Calculated properties

[HSE06+rVV10 on r²SCAN+rVV10 geometries] Pt adatom on freestanding 1H-MoS2 (monolayer, ε = 6% biaxial tension) with one S vacancy on each side, nearest to each other, where it lands, in a periodic sheet of 79 atoms (remark: the spin state depends on the k-mesh): highest filled level relative to the vacuum (on the atom's side) = -6.16 eV, lowest empty level relative to the vacuum (on the atom's side) = -5.51 eV
[r²SCAN+rVV10] one Cr atom on free-standing monolayer 1H-WSe2 with one Se vacancy in the upper face, where it lands from above, in a periodic sheet of 80 atoms: highest filled level relative to the vacuum (on the atom's side) = -4.77 eV, lowest empty level relative to the vacuum (on the atom's side) = -4.20 eV
[HSE06+rVV10 on r²SCAN+rVV10 geometries] one Ir atom on free-standing monolayer h-BN with a 21.8° tilt boundary of pentagons and heptagons, with N-N bonds, where it lands from above, in a periodic sheet of 96 atoms (remark: the cell has a second, opposite boundary): highest filled level relative to the vacuum (on the atom's side) = -5.45 eV, lowest empty level relative to the vacuum (on the atom's side) = -3.03 eV
[r²SCAN+rVV10] lone platinum atom on a free-standing one-layer 1T-SnS2 membrane with two S vacancies, one in each face and as near each other as possible, where it lands, in a periodic sheet of 46 atoms: highest filled level relative to the vacuum (on the atom's side) = -6.20 eV, lowest empty level relative to the vacuum (on the atom's side) = -4.94 eV
[r²SCAN+rVV10] one Au atom on free-standing monolayer 1H-WS2 with two neighbouring S vacancies in the upper face, where it lands from above, in a periodic sheet of 79 atoms: highest filled level relative to the vacuum (on the atom's side) = -4.86 eV, lowest empty level relative to the vacuum (on the atom's side) = -4.51 eV
[r²SCAN+rVV10] one Ag adatom on free-standing monolayer h-BN with a Stone-Wales defect, where it lands from above, in a periodic sheet of 72 atoms (remark: the atom heals the defect): highest filled level relative to the vacuum (on the atom's side) = -4.52 eV, lowest empty level relative to the vacuum (on the atom's side) = -3.22 eV
[r²SCAN+rVV10] single Pd atom on freestanding 1H-MoS2 monolayer with one S vacancy in the top S layer, where it lands from above, in a periodic sheet of 80 atoms: highest filled level relative to the vacuum (on the atom's side) = -6.00 eV, lowest empty level relative to the vacuum (on the atom's side) = -4.47 eV
[HSE06+rVV10 on r²SCAN+rVV10 geometries] one Na atom on suspended single-layer 1H-MoSe2 with a vacancy cluster of one Mo plus three nearest-neighbour Se atoms, cut from the top face, where it lands from above, in a periodic sheet of 77 atoms: highest filled level relative to the vacuum (on the atom's side) = -5.17 eV, lowest empty level relative to the vacuum (on the atom's side) = -4.16 eV
[HSE06+rVV10 on r²SCAN+rVV10 geometries] one In atom on suspended single-layer 1H-WSe2 with two vertically aligned Se vacancies, one per face, where it lands, in a periodic sheet of 79 atoms: highest filled level relative to the vacuum (on the atom's side) = -4.85 eV, lowest empty level relative to the vacuum (on the atom's side) = -4.03 eV
[r²SCAN+rVV10] one Ni atom on free-standing monolayer 1H-MoSe2 with one Mo vacancy, where it lands, in a periodic sheet of 80 atoms: highest filled level relative to the vacuum (on the atom's side) = -5.25 eV, lowest empty level relative to the vacuum (on the atom's side) = -4.68 eV
[r²SCAN+rVV10] W single atom on pristine 1T-phase HfSe2 monolayer, free-standing, where it lands, in a periodic sheet of 48 atoms: highest filled level relative to the vacuum (on the atom's side) = -5.51 eV, lowest empty level relative to the vacuum (on the atom's side) = -4.56 eV
[HSE06+rVV10 on r²SCAN+rVV10 geometries] lone potassium atom on a free-standing one-layer 1T-PtSe2 membrane with two Se vacancies, one in each face and as near each other as possible, where it lands, in a periodic sheet of 46 atoms: highest filled level relative to the vacuum (on the atom's side) = -4.83 eV, lowest empty level relative to the vacuum (on the atom's side) = -3.84 eV
[HSE06+rVV10 on r²SCAN+rVV10 geometries] lone Y adatom on a suspended 1T-PtSe2 sheet, one layer thick, with a single Pt vacancy, where it lands from above, in a periodic sheet of 47 atoms: highest filled level relative to the vacuum (on the atom's side) = -5.73 eV, lowest empty level relative to the vacuum (on the atom's side) = -4.91 eV
[r²SCAN+rVV10] lone molybdenum atom on a free-standing one-layer 1T-PtSe2 membrane with two Se vacancies, one in each face and as near each other as possible, where it lands, in a periodic sheet of 46 atoms: highest filled level relative to the vacuum (on the atom's side) = -5.40 eV, lowest empty level relative to the vacuum (on the atom's side) = -4.78 eV
[r²SCAN+rVV10] one Rh atom on free-standing monolayer 1H-MoS2 with a vacancy of one Mo and three of its S neighbours (cut from the upper face), where it lands from above, in a periodic sheet of 77 atoms: highest filled level relative to the vacuum (on the atom's side) = -5.76 eV, lowest empty level relative to the vacuum (on the atom's side) = -5.34 eV
[HSE06+rVV10 on r²SCAN+rVV10 geometries] lone rhodium adatom on suspended monolayer 1H-WS2 with one oxygen dopant replacing an S atom of the upper face, where it lands from above, in a periodic sheet of 81 atoms: highest filled level relative to the vacuum (on the atom's side) = -5.33 eV, lowest empty level relative to the vacuum (on the atom's side) = -3.73 eV
[r²SCAN+rVV10] single Mo atom on freestanding 1H-MoS2 monolayer with one S vacancy in the top S layer, where it lands from above, in a periodic sheet of 80 atoms: highest filled level relative to the vacuum (on the atom's side) = -5.45 eV, lowest empty level relative to the vacuum (on the atom's side) = -4.77 eV
[r²SCAN+rVV10] one V atom adsorbed on free-standing monolayer h-BN perforated by a six-atom (one-ring) hole, where it lands, in a periodic sheet of 66 atoms: highest filled level relative to the vacuum (on the atom's side) = -5.15 eV, lowest empty level relative to the vacuum (on the atom's side) = -3.85 eV
[r²SCAN+rVV10] Ca single atom on pristine 1T-phase SnS2 monolayer, free-standing, where it lands, in a periodic sheet of 48 atoms: highest filled level relative to the vacuum (on the atom's side) = -5.11 eV, lowest empty level relative to the vacuum (on the atom's side) = -4.24 eV
[HSE06+rVV10 on r²SCAN+rVV10 geometries] lone molybdenum adatom on suspended monolayer 1H-WSe2 with one oxygen dopant replacing an Se atom of the upper face, where it lands from above, in a periodic sheet of 81 atoms: highest filled level relative to the vacuum (on the atom's side) = -4.22 eV, lowest empty level relative to the vacuum (on the atom's side) = -3.61 eV
[HSE06+rVV10 on r²SCAN+rVV10 geometries] one Sb atom on free-standing pristine monolayer 1H-MoTe2, where it lands, in a periodic sheet of 63 atoms: highest filled level relative to the vacuum (on the atom's side) = -4.78 eV, lowest empty level relative to the vacuum (on the atom's side) = -3.99 eV
[HSE06+rVV10 on r²SCAN+rVV10 geometries] one Rh atom on free-standing monolayer 1T-HfS2 with two S vacancies, one in each face and as close as they can be, where it lands, in a periodic sheet of 46 atoms (remark: the spin state depends on the k-mesh): highest filled level relative to the vacuum (on the atom's side) = -5.05 eV, lowest empty level relative to the vacuum (on the atom's side) = -4.71 eV
[HSE06+rVV10 on r²SCAN+rVV10 geometries] one Ti atom on a perfect, vacancy-free 1H-MoTe2 ML sheet (freestanding), where it lands, in a periodic sheet of 63 atoms: highest filled level relative to the vacuum (on the atom's side) = -3.99 eV, lowest empty level relative to the vacuum (on the atom's side) = -3.36 eV
[r²SCAN+rVV10] single Al atom on a pristine 2D GaSe sheet, one monolayer thick and freestanding, where it lands, in a periodic sheet of 64 atoms: highest filled level relative to the vacuum (on the atom's side) = -3.92 eV, lowest empty level relative to the vacuum (on the atom's side) = -3.52 eV